Computed values

Q: What does HSE06 on r²SCAN geometries give for an O atom (of a hydroxyl; neighbours Ga at 1.87 Å (which has 4 O), In at 2.27 Å (5 O); H at 0.993 Å; 0.99 Å from the defect) at an O vacancy holding two H (charge +2; as one H on metal and a hydroxyl; the missing O was bonded to 3 In and 1 Ga; nearest metals In at 2.1 Å, In at 2.2 Å, Ga at 2.3 Å, In at 2.4 Å and Ga at 3.4 Å) in glassy InGaZnO4 (remark: such values missed their lab check; a learned potential made the glass)?
A: The quadrupole coupling C_Q of ¹⁷O is 5.75 MHz and the field-gradient asymmetry η is 0.76.